Computed values

compound	symmetry	system	theory	remark	result	expt.
Cd4Se3Te	P3m1, No. 156	Cd_i^0 center, 48-site supercell, all Δμ = 0 relative to the elemental phases	MACE-MPA-0+D3(BJ) (machine-learned potential)	-	formation energy 1.33 eV	-
Hf5Nb3CN7	Pm	-	hybrid DFT (HSE06)	-	electronic DOS in a window of about ±0.4 eV centered on the Fermi energy 0.319 states/eV per atom	-
Zr4C3Si	P63/mmc, No. 194	V_Si^0 center, 64-atom supercell	DFT (r2SCAN)	doubtful	electronic DOS in a window of about ±0.4 eV centered on the Fermi energy 0.234 states/eV per atom	-
rutile ruthenium dioxide	-	Zr_Ru center, 1 out of 8	DFT-PBEsol	-	electronic DOS in a window of about ±0.4 eV centered on the Fermi energy 0.639 states/eV per atom	-
NaBi2TaO6	R3, No. 146	Zr_Ta center, 1 out of 4	DFT-PBEsol	-	calculated largest spacing between adjacent energy levels near the Fermi level 2.780 eV; calculated occupied-unoccupied gap 0.170 eV	-
ReFeP	Pnma	(010) surface, 3.7 Å film	DFT (LDA)	doubtful: it includes the strain energy of another functional's geometry	surface energy per unit area 3.20 J/m²	-
AlB2-type vanadium diboride (10-11)	P6/mmm, No. 191	3.9 Å thick	mBEEF	-	work function 4.92 eV	VB2 (P6/mmm): work function = 3.98 eV (extrapolated to 0 K from linear high-temperature dependence)
PZT 50/50	Cm, No. 8	V_Zr^0 center, 40-atom supercell	AM05	doubtful	calculated largest spacing between adjacent energy levels near the Fermi level 1.244 eV	-